Computed values

- pyrite-type SnO2 (#205), (111)-plane biaxial strain: +1%: rigid-ion Morse (force field) total energy per atom referenced to zero strain 2.857 meV atom⁻¹, average in-plane stress (tensile positive) 4.048 GPa
- ordered ZnSe0.4Te0.6 (#119), uniaxial strain ε = +1.5% along [001]: Stillinger-Weber (force field) total energy per atom referenced to zero strain 1.040 meV atom⁻¹, uniaxial stress (tension positive) 0.867 GPa
- Fe4Ba2P3Br3 (#38), uniaxial strain ε = -1.5% along [100]: PET-OMat-S (machine-learned potential) total energy per atom referenced to zero strain 0.961 meV atom⁻¹, uniaxial stress (tension positive) -0.880 GPa
- CdTl2GeTe4 (#121), uniaxial strain ε = -1% along [001]: DFT (PBEsol) total energy per atom referenced to zero strain 0.478 meV atom⁻¹, uniaxial stress (tension positive) -0.468 GPa
- Zn5MgO6 (#156), uniaxial strain ε = -1% along [1-100]: DFT (PBEsol) total energy per atom referenced to zero strain 0.557 meV atom⁻¹
- hcp Ru (P63/mmc), -0.75% biaxial strain in the (10-10) plane: PET-OMAD-S (machine-learned potential) total energy per atom referenced to zero strain 3.304 meV atom⁻¹, average in-plane stress (tensile positive) -5.381 GPa
- AlScSi2O7 (#5), (100)-plane biaxial strain: +0.75%: DFT (PBE) total energy per atom referenced to zero strain 0.791 meV atom⁻¹, average in-plane stress (tensile positive) 1.847 GPa
- ordered AlTe0.5Se0.25S0.25 (#156), (0001)-plane biaxial strain: -3%: CHGNet 0.3.0+D3(BJ) (machine-learned potential) total energy per atom referenced to zero strain 8.933 meV atom⁻¹, average in-plane stress (tensile positive) -1.950 GPa
- ordered MoS1.5Se0.5 (#11), (001)-plane biaxial strain: -2.4%: GFN1-xTB (tight binding) (remark: doubtful: it relaxed to a cell whose proportions differ from the given one's by over 8%) total energy per atom referenced to zero strain 12.32 meV atom⁻¹, average in-plane stress (tensile positive) -4.618 GPa
- GaAlN2 (P3m1), -1% biaxial strain in the (0001) plane: PET-OMat-S (machine-learned potential) total energy per atom referenced to zero strain 3.100 meV atom⁻¹, average in-plane stress (tensile positive) -4.519 GPa
- CoRh (#187), (0001)-plane biaxial strain: +2%: DFT (LDA) (remark: doubtful) total energy per atom referenced to zero strain 14.85 meV atom⁻¹, average in-plane stress (tensile positive) 9.571 GPa
- NiZnGa4 (C2/m), -2.25% biaxial strain in the (001) plane, other dimensions held: MACE-MPA-0 (machine-learned potential) total energy per atom referenced to zero strain 9.094 meV atom⁻¹, average in-plane stress (tensile positive) -4.070 GPa